Simulation summary

According to PBEsol, La2Rh2Cd (100) (P4/mbm, No. 127) (slab thickness = 3.8 Å) has a WF of 2.7 eV.
At the PBEsol level, Co2ZrSi2 (100) (I4/mmm, No. 139) (slab thickness = 5.6 Å) shows a WF of 4.6 eV.
According to PBE, AgSbTe2 (11-20) (R-3m, No. 166) (slab thickness = 6.4 Å) has a WF of 4.6 eV.
According to PBE, Hf2ZrMoPb2 (001) (Immm, No. 71) (slab thickness = 7.6 Å) has a WF of 4.2 eV.